Calculated properties

formula  case  method  remark  desorption energy E_des of the volatile product [eV]
α-SiO2 (quartz) (10-10) with 7.6 vicinal Si–OH per nm²  etch step (*O)3Si(OH) + HF(g) + H2O(g) → (*O)2SiF(OH) + *OH + H2O(g) (HF breaking the Si-O back bond, with H2O as the proton's relay), in-plane cell area of 1.31 nm²  r2SCAN+rVV10  not checked against measurements; a better way to the gas may need less  0.54